DFT results

1. SiTeS (space group I212121, #24): the study of doping limits (r2SCAN+rVV10, against HSE06's band edges) p-type doping limit above the VBM -0.77 eV